Simulation summary

When an O atom (bonded to 1 Ga and 3 Zn; 3.12 Å from the defect) at an O vacancy (charge +2; the missing O was bonded to 2 Ga and 2 Zn; nearest metals Zn at 1.6 Å, Zn at 2.1 Å, Ga at 2.4 Å, Ga at 2.9 Å and Zn at 3.1 Å) in amorphous Ga-Zn oxide (Ga:Zn = 1:2) is calculated with r2SCAN meta-GGA (remark: such values missed their lab check; a learned potential made the glass; includes a lasting rearrangement of the glass), the ¹⁷O C_Q is -2.76 MHz and the asymmetry parameter η of the electric field gradient tensor is 0.03.